Computed values

crystal  symmetry  system  theory  result  experimental value
KPb2(CO3)2F  P63/mmc  -  HSE06+D3  net spin moment 0.0 μ_B/atom  -
zincblende gallium(III) phosphide  F-43m  (210) surface plane  HSE06, with the vacuum from r2SCAN+rVV10  IP_HSE06 5.84 eV; electron affinity χ calculated with HSE06 3.59 eV  GaP (F-43m): ionisation energy 6 eV (approximate), electron affinity 4 eV (300 K)
PbSi2O6  P-31m  (10-11) surface  band alignment in G0W0 (on r2SCAN's bands)  quasiparticle ionisation energy (IE) from G_0W_0 9.47 eV; E_vac − E_CBM (G0W0, most stable face) 6.21 eV  -
KNb3O6(SeO3)2  R-3m  (10-14) surface plane  r2SCAN+rVV10  ionization potential (semilocal DFT) 7.82 eV; EA (semi-local DFT) 4.44 eV  -
ThHfAs  I4/mmm  -  r²SCAN  volume 24 Å3/atom  -
TlSbO3  P-31c  -  r2SCAN+rVV10  net spin moment 0.0 μ_B/atom  -
Mg-ZIF with CN at the 2-position and H at the 4- and 5-positions of the linker  -  -  Ours   (PBE-D4)  static dielectric constant (k value) 2.75; D_calc 0.811 g/cm3; largest included sphere diameter 10.3 angstrom  -
TlPbOBr  P4/nmm  -  HSE06+D3  net spin moment 0.0 μ_B/atom  -
NiAs-type palladium antimonide  -  -  r²SCAN  D_calc 9.19 g/cm3; E_hull (compound itself excluded from the hull) -33 meV per atom; cohesive energy 3.75 eV atom⁻¹; N(EF) 0.41 per eV per atom  density 9.37 g/cm³ (sudburyite)
AgScTiS4  Imma  (001) surface plane  r2SCAN+rVV10  γ_surf 0.8 J/m2  -
LiTh2Te3  R-3m  -  r2SCAN+rVV10  net spin moment 0.0 μ_B/atom  -
CsSiN2H  C2/c  -  r²SCAN  net spin moment 0.0 μ_B/atom  -
LuRu  Pm-3m  (111) surface  r2SCAN+rVV10  γ_surf 2.3 J/m2  -
solid solution of 50 mol% ZnTe in CdTe, P-doped at a level of 10^18.13 cm⁻³, grown under hydrogen (10^0 bar, 750 °C, anion share 0.6) and thermally annealed at 400 °C  -  -  VASP (PBEsol with hybrid band edges)  log₁₀ of the free-hole density nh in cm⁻³ 17.98; acceptor ionization energy 0.0472 eV; log₁₀ of the charge carried by compensating defects in e per cm³ 15.67; solute supersaturation Δμ 0.0580 eV  -
CaMgSi2O6 (calcium magnesium metasilicate)  P1  helium interstitial defect  r²SCAN  binding energy Eb of one inserted He atom -0.63 eV; relaxation volume of one He interstitial 2.8 Å³; change in total magnetization of the cell upon insertion of one He atom 0.00 Bohr magnetons  -
TiGe2N4  P-3m1  -  HSE  calculated energy band gap 1.8 eV  -